At the HSE06 hybrid DFT level, CuBiO2 (space group C2/m) (remark: doubtful: two programs disagree under PBEsol) shows an average distance between Cu and its 2 nearest neighbours of 1.819 Å.
At the r2SCAN meta-GGA level, Cs4Cu2AuAg (space group Pmm2) shows an average distance between Cu and its 2 nearest neighbours of 2.533 Å.